## vanadium fluoride (VF3) (Cmcm)
r2SCAN+U results
density: 3.03 g/cm³
energy above competing phases: 6 meV/atom
observed: VF3 (rhombohedral, R-3c): density 3.46 g/cm³ (X-ray)

## chromium vanadium oxide (Cr3V3O10) (P-1)
r2SCAN+U results
density: 4.83 g/cm³

## α-MnF4
r2SCAN+U results
density: 3.61 g/cm³
energy above competing phases: -104 meV/atom

## tungsten molybdenum nickel phosphide (WMoNi2P4) (P-6m2)
DFT-r2SCAN results
density: 8.07 g/cm³
energy above competing phases: 0 meV/atom
cohesive energy: 5.12 eV/atom
states at Fermi level: 0.25 per eV per atom

## magnesium tantalum carbide (MgTa4C5) (I4/mmm)
DFT-r2SCAN results
density: 12.04 g/cm³
cohesive energy: 7.62 eV/atom
states at Fermi level: 0.24 per eV per atom

## (PHICl)(PHI2) (P1)
optB86b-vdW results
density: 3.81 g/cm³
energy above competing phases: 34 meV/atom

## RbSrAlF6 (F-43m)
DFT-r2SCAN results
density: 4.15 g/cm³
cohesive energy: 5.05 eV/atom

## Sc2Al (I4/mmm)
DFT-r2SCAN results
density: 3.04 g/cm³
energy above competing phases: 54 meV/atom
cohesive energy: 4.20 eV/atom
states at Fermi level: 0.54 per eV per atom

## thallium tantalum chloride (TlTaCl6) (F-43m), spin-paired calculation
DFT-r2SCAN results
density: 4.03 g/cm³
cohesive energy: 3.76 eV/atom

## Ca-Au-Al compound CaAuAl3 (I4mm)
DFT-r2SCAN results
density: 5.23 g/cm³
energy above competing phases: -25 meV/atom
cohesive energy: 3.80 eV/atom
states at Fermi level: 0.34 per eV per atom

## Zr3SbH (P63/mmc)
DFT-r2SCAN results
density: 7.39 g/cm³
energy above competing phases: 162 meV/atom
cohesive energy: 4.87 eV/atom
states at Fermi level: 1.01 per eV per atom

## Cl2O4 (P21/m)
r2SCAN+D4 results
density: 2.25 g/cm³
energy above competing phases: 241 meV/atom